## CrMn$_2$GaN (P4/mmm, #123), (001) biaxial strain, ε = -1%
DFT-LDA results
density of states within about 0.2 eV of the Fermi level: 0.947 states/eV per atom
spin polarisation near the Fermi level: 7.64 %
largest spin moment on one atom: 0.953 μB
energy relative to the unstrained cell: 3.913 meV/atom
mean in-plane stress, positive in tension: -6.345 GPa